Pt2Al3 (P-3m1), jump of one matrix aluminum atom into an adjacent vacant aluminum site, Al(2d) → equivalent Al(2d), d = 2.87 Å, jump vector (0.33, 0.67, -0.29) in units of a, b, c / RPBE (remark: not checked against measurements) / activation barrier for the jump 0.71 eV